Simulation summary

1. GaAlSb2 in Pmc21, (010) surface, 22.5 Å film: DFT-PBE (remark: doubtful: it includes the strain energy of another functional's geometry) γ_surf 0.5 J/m²
2. Mg3H2Cl4 (1 0 0) surface in I4/mmm, 3.6 Å thick film: MACE-MPA-0 (machine-learned potential) γ_surf 0.3 J/m²
3. GeSi2N4 in P21/m, (010) surface, 6.0 Å film: PET-OMAD-S (machine-learned potential) γ_surf 2.5 J/m²
4. PtCu2 (11-20) surface in P-3m1, 6.7 Å thick film: BLYP (remark: doubtful: it includes the strain energy of another functional's geometry) γ_surf 1.2 J/m²
5. SiSn (11-20) surface in P63/mmc, 7.6 Å thick film: WC (remark: doubtful: it includes the strain energy of another functional's geometry) γ_surf 0.7 J/m²
6. CuAl2-type CrSb2 (1 0 1) surface in I4/mcm, 10.6 Å thick film: DFT-PBEsol γ_surf 0.8 J/m²
7. o-HfO2 (1 0 0) surface in Pca21, 5.2 Å thick film: vdW-DF-cx (remark: doubtful: it includes the strain energy of another functional's geometry) γ_surf 1.6 J/m²
8. Zr2Ga (1 0 0) surface in I4/mcm, 13.2 Å thick film: DFT-r2SCAN (remark: doubtful: it includes the strain energy of another functional's geometry) γ_surf 2.2 J/m²
9. thortveitite-type Mg2P2O7 (1 1 0) surface, 10.0 Å thick film: MACE-MPA-0 (machine-learned potential) γ_surf 0.5 J/m²
10. HgZnSeTe in P3m1, (11-20) surface, 6.4 Å film: DFT-PBEsol γ_surf 0.1 J/m²
11. delta-TiH2 (1 1 0) surface, 10.8 Å thick film: PET-OMAD-S (machine-learned potential) γ_surf 1.8 J/m²
12. GaP (1 1 0) surface, 5.8 Å thick film: WC (remark: doubtful: it includes the strain energy of another functional's geometry) γ_surf 1.0 J/m² [observed: surface energy = 0.94 J/m² ((110) face, fracture energy, fracture experiments)]
13. HfZr3N4 (1 0 0) surface in Imm2, 6.3 Å thick film: PET-OMat-S (machine-learned potential) γ_surf 1.9 J/m²
14. Na3AsS4 (0 0 1) surface in I-43m, 17.5 Å thick film: DFT-PBEsol γ_surf 0.3 J/m²
15. PtSTe (11-20) surface in P3m1, 3.8 Å thick film: PBE+rVV10L (remark: doubtful: it includes the strain energy of another functional's geometry) γ_surf 0.7 J/m²
16. LuScP2 (1 1 0) surface in P4/mmm, 10.9 Å thick film: DFT-PBEsol (remark: doubtful: it includes the strain energy of another functional's geometry) γ_surf 0.9 J/m²
17. ZnGePAs in R3m, (11-20) surface, 5.9 Å film: DFT-PBEsol γ_surf 0.8 J/m²
18. Mg4SiGe (11-20) surface in R-3m, 9.0 Å thick film: MS2 (remark: doubtful: it includes the strain energy of another functional's geometry) γ_surf 0.8 J/m²
19. MgNb2O6 (1 0 0) surface in P-421m, 9.5 Å thick film: SevenNet-l3i5 (machine-learned potential) γ_surf 0.8 J/m²
20. rutile ZnF2 (0 0 1) surface in P42/mnm, 6.3 Å thick film: DFT-PBEsol γ_surf 0.7 J/m²
21. MoAs in I41md, (110) surface, 8.2 Å film: PET-OMat-S (machine-learned potential) γ_surf 1.5 J/m²
22. delafossite PdCoO2 (11-20) surface in R-3m, 4.3 Å thick film: PBEsol+U (remark: doubtful: it includes the strain energy of another functional's geometry) γ_surf 1.9 J/m²
23. YNi2B2C (1 0 0) surface in I4/mmm, 3.5 Å thick film: PET-OMat-S (machine-learned potential) γ_surf 2.0 J/m²
24. D022 NbAl3 in I4/mmm, (100) surface, 7.7 Å film: DFT-PBEsol γ_surf 2.2 J/m²